Calculations on CaZnO2 [P3_121, #152] with rigid-ion Morse (force field) yield a volume per atom of 13.9 Å³/atom.
With mBEEF, we obtain for ZrPtPdIn [F-43m, #216] a N(E) within ~0.2 eV of EF of 0.594 states/eV per atom and an average Fermi velocity of 4.822 10⁵ m/s.
Calculations on neutral V_In (4-fold site) in MgIn5Se8 [I-4m2, #119] (cell size N_atoms = 28) with r²SCAN yield an average nearest-neighbor outward relaxation at the defect site of 0.003 Å and a maximum host-atom displacement Δr_max of 0.097 Å.
With LDA, we obtain for Au5Ag6Sn [Immm] a N(E) within ~0.4 eV of EF of 0.284 states/eV per atom.
Calculations on MnSe [R-3m, #166] with PBEsol+DMFT (remark: not the ground state) yield a highest long-lived on-site d-electron moment in the paramagnetic (PM) phase of 4.220 μ_B and a largest instantaneous d-electron local moment of 4.290 μ_B.
Calculations on a neutral Ti vacancy in TiVCrMn [F-43m] (32-atom cell) with MS-PBEl yield a N(E) within ~0.4 eV of EF of 1.073 states/eV per atom.
With r²SCAN, we obtain for Ag substituting for Ru in SrRuIrSi2 [I-4m2] (1 in 5) a substitutional energy of 1.81 eV.
Calculations on a neutral N vacancy in LiSr4B3N6 [Im-3m] (28-atom cell, from the pure elements) with r²SCAN+D3(BJ)-ATM yield a defect formation enthalpy ΔHf of 4.26 eV.
Calculations on Ge_Sn (4-fold site) in BaIr2Sn2 [Cmme, #67] (1-in-12 replacement) with HSE06 yield a substitutional energy of 0.05 eV.
With SevenNet-0 (machine-learned potential), we obtain for TaNb3O8F4 [Pmm2, #25] a frequency of the highest optical mode at Γ in the computed cell of 978.9 cm^-1 and an E_mix (ref. TaO2F and NbO2F, both Imma) of -1.527 meV per atom.
Calculations on Gd2Nb2PO7 [P1, #1] (dopants far apart) with r²SCAN (remark: doubtful: it includes the strain energy of another functional's geometry) yield an E(pair) − E(isolated defects) of -1.803 eV.
With N12-SX, we obtain for the (010) surface of Ca2MgSbBi [Cmc21] (8.7 Å film) a theoretical Eg^dir of 0.902 eV.